First-principles data

Task: estimate the r2SCAN meta-GGA result for the (0001) facet of Cu2Co2Ti3Sb4 (R-3m).
Answer: E_surf 0.93 J m⁻²